Simulation summary

ordered Mg0.5Cd0.5Te (space group R3m), (11-20) face, 6.9-Å-thick slab; DFT-HSE06; ionization potential (IP): 5.95 eV